Calculated properties

ordered In₀.₅Al₀.₅N (#156), (0001) biaxial strain, ε = -1.6% by DFT-PBEsol -> strain normal to the (0001) plane 0.911 %
2H-tin disulfide (#164), (0001) biaxial strain, ε = +0.5% by PBE+D3(BJ) -> strain normal to the (0001) plane -0.405 %